Computed values

formula, system, theory, remark, result
reaction Ir(MeCp)(cod)* → Ir(cod)* + (MeCp)* on Ir(211) precovered with 5.5 H per nm², "1.82 nm² cell, cod: 1,5-cyclooctadiene", rev-vdW-DF2, this method missed its lab check on clean surfaces' barriers; any barrier to entering the layer is left out, energy of the transition state relative to the gas-phase reactant -3.09 eV
oxygen vacancy in amorphous indium–tungsten oxide (In:W atomic ratio 5:1), averaged over sites, hybrid DFT (HSE06), "a learned potential made the glass; not checked against measurements; the RPA puts such levels lower in energy; single trapped electrons weren't searched, and may be lower in hybrids; leaves out sites that trap nothing; at some sites another trap is over 1 eV lower", "transition level below conduction band (+2/0) -0.04 eV; transition level below conduction band (+2/0, after any downhill hop at each charge) -0.20 eV; transition level below conduction band (+2/0, with both charges kept at one site) 0.26 eV"
m-hafnium oxide, "complex of a W dopant on a Hf site and a La dopant on a Hf site (W_Hf–La_Hf), charge 0, spin 1/2, about C1 symmetry, nucleus: W with 7 O at 1.92 to 2.23 Å, part of the defect and with the most spin", r2SCAN on HSE06 geometries, -, net spin on the atom (in its Voronoi cell) 0.722 electrons
"hydroxylated α-cristobalite SiO2(101) (single silanols, 4.9 OH/nm²)", "band of the O-O stretch of OH bonded to Hf and O (one mode per cell) at the reacting site after the step O-HfCl3* + H2O2 → O-HfCl2(OOH)* + HCl (earlier: HfCl4 binds at O-H and loses Cl as HCl), cell area 1.6 nm²", r2SCAN+rVV10, the product may have lower forms, mean length of the stretching bonds 1.483 Å; Cartesian force constant between the bond's two atoms (along the bond) 21.4 eV/Å²